Computed values

formula, symmetry, case, method, remark, result
YSc₂InN₄, I4/mmm, shear strain of +6.75% between the [110] and [001] directions, AM05, without LO-TO splitting, highest optical phonon frequency at Γ 542 1/cm
TaWC₂, P-3m1, -, SevenNet-l3i5 (machine-learned potential), -, ΔE_f 0.02 eV/atom
Ga2AlPAs2, Pm, -, r2SCAN+rVV10, -, ΔE_f -0.52 eV/atom
CdMnTe₂, P4/mmm, -, PBEsol, not the ground state, volume 25.3 Å^3/atom
CsRbSnCl6, F-43m, -, SevenNet-l3i5 (machine-learned potential), -, arithmetic mean of the Voigt and Reuss shear moduli 4.40 GPa; E_VRH 11.42 GPa; C11 13.72 GPa; C12 7.31 GPa; C44 5.43 GPa; Voigt-Reuss-Hill Poisson ratio ν_VRH 0.298
orthorhombic GeS2, Fdd2, -, LDA, -, ΔE relative to P42/nmc -14.68 meV per atom
ZrSe₂, Fm-3m, -, PBE+D3(BJ), -, ΔE_f -1.04 eV/atom
WTe₂, -, freestanding sheet, HSE06, -, E_vac − E_CBM 3.50 eV